First-principles data

CdBeSe2 in Pna21 | r2SCAN meta-GGA (remark: signs depend on the cell's orientation) | ions' part of the Pockels coefficient (r33): 0.14 pm/V | ions' part of the Pockels coefficient (r23): -0.40 pm/V | ions' part of the Pockels coefficient (r42): -0.09 pm/V | ions' part of the Pockels coefficient (r51): -0.24 pm/V | ions' part of the Pockels coefficient (r13): 0.05 pm/V
rhombohedral La4Ti3O12 (lanthanum titanium oxide) in R-3, O 1s core-level photoemission, reference: IrO2, in space group 136 | r2SCAN meta-GGA | binding energy from the valence band top: 527.47 eV | binding energy shift: -2.53 eV | initial state part of the shift: -3.66 eV | screening part of the shift: 1.12 eV
orthorhombic Ca2BN2Cl in Pnma, p-type transport | HSE06 + spin-orbit coupling | Seebeck coefficient at 300 K (doping 1e+18 per cm³): 711 μV/K | Seebeck coefficient at 300 K (doping 1e+19 per cm³): 513 μV/K | Seebeck coefficient at 300 K (doping 1e+20 per cm³): 317 μV/K | Seebeck coefficient at 300 K (doping 1e+21 per cm³): 137 μV/K
LaO in Fddd | r²SCAN+rVV10 | mean phonon frequency (La): 121 cm-1 | mean phonon frequency (O): 322 cm-1